Simulation summary

Compound; Functional; Calculated band gap [eV]; experiment
fluorite-type silicon(IV) oxide; rSCAN; 2.63; SiO2 (α-quartz, P3121): band gap 8.9 eV